First-principles data

cubic BaZrO3 (space group No. 221), iron dopant on a zirconium site, 1 in 8
functional: DFT-PBE
total spin magnetic moment of the cell: 4 μB
largest local magnetic moment (spin contribution): 3.476 μB